Crystal	Space group	Theory	Result
CrCo3P4	Pm	DFT (r2SCAN)	net magnetic moment 0.00 μB per atom
Tl3WBr2Cl6	P-1	r2SCAN+U+rVV10 shifted to the HSE06 gap	refractive index at 589 nm (perpendicular to the bc plane) 2.05; refractive index at 589 nm (at 3° from b) 2.23; refractive index at 589 nm (nearly perpendicular to the ab plane) 2.41
C9H12BNO4	P21, No. 4	r2SCAN+rVV10	field gradient Vzz (B) 3.01 ×10²¹ V/m²; field gradient's asymmetry (B) 0.43; quadrupole coupling size (B) 2.96 MHz; highest NQR line (B) 1.52 MHz; field gradient Vzz (N) 2.39 ×10²¹ V/m²; field gradient's asymmetry (N) 0.38
Ca2Ni2Ga	C2/c	DFT (r2SCAN)	elastic constant (C44) 28.8 GPa; elastic constant (C55) 40.5 GPa; elastic constant (C66) 29.5 GPa; elastic constant (C15) -10.4 GPa; elastic constant (C25) 3.1 GPa; elastic constant (C35) -8.7 GPa